{"formula": "trigonal Ca3N (calcium nitride)", "sg": "#164", "xc": "PBEsol", "crystal density [g/cm³]": 2.07, "formation energy with respect to competing phases [meV/atom]": 31, "DOS at E_F [per eV per atom]": 0.48}